DFT results

DFT-r2SCAN run on CaScHg2 [Fm-3m, No. 225] finished: calculated VBM–CBM gap = 0.0 eV
DFT-r2SCAN run on La2(SeO3)2(SeO4) [C2/c, No. 15] finished: calculated VBM–CBM gap = 4.2 eV
DFT-HSE06 run on NiPt3S4 [P4_2/m, No. 84] finished: calculated VBM–CBM gap = 1.4 eV
DFT-HSE06 run on K6Mg3As4S12 [I-43d, No. 220] finished: calculated VBM–CBM gap = 3.1 eV